With r²SCAN, we obtain for In6MgCa2(11-20) in No. 164 (9.6 Å thin film) an electronic density of states near the Fermi level (within about 0.2 eV) of 0.519 states/eV per atom.

Calculations on ZnPd6Si(100) in No. 139 (6.1 Å thin film) with HSE03 (remark: doubtful) yield an electronic density of states near the Fermi level (within about 0.2 eV) of 0.560 states/eV per atom.